Computed values

Within r2SCAN+rVV10, GaNi6Zr (#123) is found to have a formation energy per atom of -0.33 eV per atom.
Sr8SnPbO12 (R-3) was studied in DFT (PBEsol), where its absorption edge at α = 10 μm⁻¹ equals 3.242 eV, its power reflection coefficient at 589 nm equals 13.92 %, its refractive index at 589 nm equals 2.190, its optical constant k at λ = 589 nm equals 0.000, its refractive index at 193 nm equals 2.266 and its optical constant k at λ = 193 nm equals 0.807.
Within DFT (PBEsol), MoRhNi2 (P4/mmm) is found to have a V/N of 12.3 Å³ per atom.
Cr2GaRu3 (#123) was studied in r2SCAN meta-GGA, where its magnetic moment per atom equals 0.57 μB per atom.
AsGeHRb2 (#11) was studied in SG4, where its softest optical mode frequency at q = 0 (negative if unstable) equals 38.09 cm⁻¹.
C2O4Pd (#14) (on the lattice of NiC2O4) was studied in r2SCAN meta-GGA, where its power reflection coefficient at 589 nm equals 7.757 %, its refractive index at 589 nm equals 1.534, its optical constant k at λ = 589 nm equals 0.480, its refractive index at 193 nm equals 1.936 and its optical constant k at λ = 193 nm equals 1.097.
AgAlMo3Ru3 (#25) (+3% shear strain between [010] and [001]) was studied in r2SCAN+rVV10, where its density of states within about 0.2 eV of the Fermi energy equals 0.892 states/eV per atom, its total energy per atom referenced to zero strain equals 2.135 meV/atom and its τ_shear equals 1.524 GPa.
ZrTiTe4 (P2/m) was studied in rev-vdW-DF2, where its V/N equals 28.1 Å³ per atom.
Ca3F2Sn (#63) (at 1 GPa) was studied in r2SCAN meta-GGA, where its calculated Eg^dir equals 1.310 eV.
C16H4F10N4 (#2) (at 1 GPa) was studied in rev-vdW-DF2, where its calculated band gap Eg equals 2.01 eV.
Within DFT (PBEsol), PPbPt5 (#123) (+2.4% biaxial strain in the (110) plane) is found to have a density of states within about 0.2 eV of the Fermi energy of 0.391 states/eV per atom, a total energy per atom referenced to zero strain of 20.78 meV/atom and a mean in-plane normal stress in the tension-positive convention of 8.178 GPa.
CsLuCdSe3 (Cmcm) was studied in r2SCAN meta-GGA, where its formation energy per atom equals -1.55 eV per atom.